Task: estimate the r²SCAN+D4 result for tetragonal ordered Mg0.4Cd0.6Se0.4Te0.6 (100) [I-4m2] (thickness t = 8.9 Å).
Answer: E_vac − E_CBM 3.8 eV

Q: What does HSEsol give for tetragonal Ga3NP2 (100) [I-4m2] (thickness t = 7.3 Å)?
A: The E_vac − E_CBM is 4.2 eV.

Task: estimate the r²SCAN+rVV10 result for monoclinic magnesium cadmium oxide MgCd2O3 (010) [Cc] (thickness t = 15.6 Å).
Answer: E_vac − E_CBM 4.6 eV

Q: What does EV93 give for hexagonal gallium aluminum arsenide GaAl2As3 (10-10) [P63mc] (thickness t = 6.9 Å)?
A: The E_vac − E_CBM is 3.3 eV.

Q: What does r²SCAN+D3(BJ) give for monoclinic zinc bismuth fluoride ZnBi2F8 (010) [C2/m] (thickness t = 11.0 Å)?
A: The E_vac − E_CBM is 2.9 eV.

Task: estimate the LAK result for monoclinic ordered Ge0.4Si0.6 (001) [C2/c] (9.3-Å-thick slab passivated with hydrogen).
Answer: E_vac − E_CBM 3.1 eV

Q: What does r²SCAN+rVV10 give for orthorhombic intermetallic ScTaCo2Bi2 (100) [Pmn21] (thickness t = 8.6 Å)?
A: The E_vac − E_CBM is 4.0 eV.

Q: What does hybrid DFT (HSE06) give for monoclinic strontium mononitride (001) [C2/m] (thickness t = 6.6 Å) (remark: doubtful)?
A: The E_vac − E_CBM is 1.4 eV.